Computed values

trigonal CsRbTeF₆ (No. 143), V_F× defect (2-fold site), 27 atoms per supercell
functional: GGA-PBEsol
net spin moment of the cell: 1 μB
largest spin moment on one atom: 0.221 μB

tetragonal MgMnTe₂ (No. 115)
functional: LDA
remark: not the ground state
largest spin moment on one atom: 4.067 μB

Hf6ZnSn2 (P-62m), (10-10) surface, 19.8 Å film
functional: HISS
work function: 4.04 eV

trigonal TiPtS₄ (No. 164), Ti_Pt× defect, 36-site supercell, all Δμ = 0 relative to the elemental phases
functional: r2SCAN+D3(BJ)
formation energy: -2.65 eV

orthorhombic Sr₂Cu₃O₅ (No. 65)
functional: LDA
density of states within about 0.4 eV of the Fermi level: 0.293 states/eV per atom

trigonal Mg₃Cd₃Se₄Te₂ (No. 156), Cd_Te× defect (next to 4 Cd), 48-site supercell, all Δμ = 0 relative to the elemental phases
functional: GGA-PBEsol
formation energy: 2.81 eV

Ti6MoFe (I4/mmm)
functional: r²SCAN
lattice constant a: 4.358 Å
lattice constant c: 13.29 Å

Pd3AuSn (C2/c)
functional: HSE
calculated band gap: 0.00 eV

SrAu3Ag2 (P6/mmm), neutral Sr vacancy, 36-atom cell
functional: rev-vdW-DF2
remark: doubtful
density of states within about 0.4 eV of the Fermi level: 0.340 states/eV per atom

rhombohedral Sn₂Te₃ (No. 166), Se_Te defect (3-fold site), on 1 of 21 sublattice sites
functional: optB88-vdW
remark: doubtful: it includes the strain energy of another functional's geometry
substitution energy: -0.24 eV

monoclinic Hf₃Ta₂GaC₂ (No. 8)
functional: GGA-PBEsol
density of states within about 0.4 eV of the Fermi level: 0.561 states/eV per atom

trigonal Hf₃PtSe₈ (No. 164)
functional: r2SCAN+D3(BJ)
lattice constant a: 3.738 Å
lattice constant c: 24.11 Å

tetragonal Y₂MnIr₄Si₃ (No. 115), V_Ir× defect (site 1 of 3), 30-site supercell, all Δμ = 0 relative to the elemental phases
functional: GGA-PBEsol
remark: not the ground state
formation energy: 2.78 eV

tetragonal Sc₃Ir₂Zn(110) slab (No. 123), thickness t = 4.5 Å
functional: HSE
work function: 3.54 eV

monoclinic FeCo₂Pd₃ (No. 8)
functional: r²SCAN
net magnetic moment: 1.30 μB per atom

monoclinic AuCu₂NiSn₂(100) slab (No. 12), thickness t = 6.5 Å
functional: HSE
remark: doubtful: it includes the strain energy of another functional's geometry
surface energy: 0.87 J/m²

trigonal Hf₃W₃C₄Si₂ (No. 156), Nb_Hf defect (site 2 of 3), 16.7% Nb-doped
functional: r²SCAN
density of states within about 0.4 eV of the Fermi level: 0.395 states/eV per atom

Ir₂NiGe₄, thin film exposing the (001) face, thickness t ≈ 11 Å (ordered-cell indices), Ru substitution at the outermost Ir sites
functional: LDA
density of states within about 0.2 eV of the Fermi level: 0.621 states/eV per atom

orthorhombic Ag₂SiS₃(100) slab (No. 36), thickness t = 17.1 Å
functional: HLE17
electron affinity: 4.77 eV

monoclinic strontium tungsten oxide (SrWO₄) (No. 15)
functional: AM05+U
calculated widest gap near the Fermi level: 4.485 eV
calculated gap between filled and empty levels: 4.485 eV

CdTiAlGa (Pmm2)
functional: GGA-PBEsol
density of states within about 0.4 eV of the Fermi level: 0.381 states/eV per atom

tetragonal CaPtSiGe₂ (No. 107), Sc_Ca defect, on 1 of 5 sublattice sites
functional: r²SCAN
lattice constant a: 4.360 Å
lattice constant c: 9.876 Å
mean distance from the doped site to its 18 nearest neighbours: 3.349 Å
change in volume per atom: -1.143 %

trigonal Ni₉PbGe₂ (No. 164)
functional: GGA-PBEsol
bulk modulus: 200 GPa

rhombohedral SrCaNI(112̄0) slab (No. 166), thickness t = 5.8 Å
functional: HSE
mean distance to the nearest neighbour: 2.600 Å
distance between the film's outermost nuclei: 5.199 Å
shortest distance between two atoms: 2.200 Å